First-principles data

GeO2 (I4_1/amd, no. 141), (001) slab, film thickness 6.8 Å; PBE+D3(BJ) (remark: doubtful: it includes the strain energy of another functional's geometry); surface energy 1.92 J/m2
SrCu4As2 (R-3m, no. 166), (10-10) slab, film thickness 3.6 Å; r2SCAN (remark: doubtful: it includes the strain energy of another functional's geometry); surface energy 1.05 J/m2
tetragonal WO3 (P4/ncc), (100) surface, 5.3 Å film; PBE; surface energy 0.76 J/m2
BiSeCl (Pnma, no. 62), (001) slab, film thickness 11.2 Å; AM05 (remark: doubtful: it includes the strain energy of another functional's geometry); surface energy 0.09 J/m2